Compound	Case	Theory	Remark	Result
aq. reaction forming Si(OH)₄ plus InCl(OH)₂(H₂O) from HCl plus Si(OH)₃(OIn(OH)₂(H₂O))	purely implicit solvation in pure water, undissociated molecules at 1 M	ωB97M-V/SMD//B3LYP-D4	checked against only a few measurements	reaction free energy at 25 °C -77.6 kJ mol⁻¹; electronic reaction energy -67.2 kJ mol⁻¹
transformation of NH₂OH plus GeH(OH)(SiH₃)₂ into GeH(OH)(ONH₂)(SiH₃) plus SiH₄ under aqueous conditions	purely implicit solvation in pure water, undissociated molecules at 1 M	DLPNO-CCSD(T)/CBS//B3LYP-D4 plus ωB97M-V/SMD solvation	checked against only a few measurements	reaction free energy at 25 °C -21.2 kJ mol⁻¹
transformation of S(O)₂(OH)(OOH) plus Si₂H₆ into H₂SO₄ plus SiH₂(OH)(SiH₃) under aqueous conditions	purely implicit solvation in pure water, undissociated molecules at 1 M	DLPNO-CCSD(T)/CBS//B3LYP-D4 plus ωB97M-V/SMD solvation	checked against only a few measurements	reaction free energy at 25 °C -437.6 kJ mol⁻¹
transformation of H₂O₂ plus Al(OH)₂(NH₂)(H₂O) into Al(OH)₂(ONH₂)(H₂O) plus H₂O under aqueous conditions	purely implicit solvation in pure water, undissociated molecules at 1 M	ωB97M-V/C-PCM//B3LYP-D4	checked against only a few measurements	reaction free energy at 25 °C -97.8 kJ mol⁻¹